First-principles data

| compound | symmetry | method | computed band gap [eV] |
|---|---|---|---|
| PbCdCoO$_{4}$ | Imma, orthorhombic | DFT-HSE06 | 0.92 |